Compound	Space group	Theory	Calculated difference between the lowest direct gap and the fundamental band gap in mBJ [eV]
ordered In$_{0.5}$Ga$_{0.5}$N	No. 156	mBJ	0.00